Q: What does r2SCAN give for MoZnN$_2$ (P6$_3$/mmc)?
A: The heat of formation is -0.42 eV/atom.

Task: estimate the r2SCAN result for Ni5BeB2 (I4/mcm).
Answer: heat of formation -0.28 eV/atom

Q: What does r2SCAN give for RuTlCs$_2$F$_6$ (Fm-3m)?
A: The heat of formation is -2.41 eV/atom.

Task: estimate the r2SCAN result for Ni$_6$FeTi (P4/mmm).
Answer: heat of formation -0.26 eV/atom

Task: estimate the r2SCAN+U+rVV10 result for MoCl$_3$ (P6$_3$/mcm).
Answer: heat of formation -1.26 eV/atom
When MoCl3 (phase not stated) is measured, the formation enthalpy is -92.5 kcal/mol (298 K).

Q: What does HSE06 give for Ba7Mo4O19 (C2/m)?
A: The heat of formation is -2.58 eV/atom.

Q: What does r2SCAN+rVV10 give for L12 Pt$_3$Cr (Pm-3m)?
A: The heat of formation is -0.33 eV/atom.

Q: What does r2SCAN give for Ta$_3$NaO$_8$ (P2$_1$/c)?
A: The heat of formation is -3.02 eV/atom.